Simulation summary

saddle point for the gas-phase NiCl₂ + SiH₂Cl₂ → Ni(SiHCl₂)Cl + HCl silylation reaction, on the singlet potential energy surface by ωB97X-V -> interatomic distance R(H-Cl) of the incipient bond 1.74 Å, MBO(H···Cl) for the bond being formed 0.32
entrance-channel complex of the protolysis Ti(CH₃)Cl₃(g) + HN(CH₃)₂(g) → Ti(N(CH₃)₂)(CH₃)Cl₂(g) + HCl(g), multiplicity = 1 by ωB97X-D3(BJ) -> hydrogen–chlorine distance for the bond that the reaction forms 2.44 Å, MBO(H–Cl) for the bond formed during the reaction 0.03
transition state for the gas-phase protolysis reaction Ta(CH₃)₃ClF + HF → Ta(CH₃)₃F₂ + HCl, on the singlet potential energy surface by ωB97X-D3(BJ) -> interatomic distance R(H-Cl) of the incipient bond 1.56 Å, MBO(H···Cl) for the bond being formed 0.49
the transition state of the gas-phase protolysis Ta(CH3)3Cl2 + CH3C(O)OH → Ta(CH3C(O)O)(CH3)3Cl + HCl, singlet path by ωB97X-D3(BJ) -> interatomic distance R(H-Cl) of the incipient bond 1.41 Å, MBO(H···Cl) for the bond being formed 0.71